Simulation summary

crystal, case, functional, remark, calculated energy band gap [eV]
rutile-type WO2, "(1 0 1) surface, thickness t = 4.7 Å", HSE06, doubtful, 0.54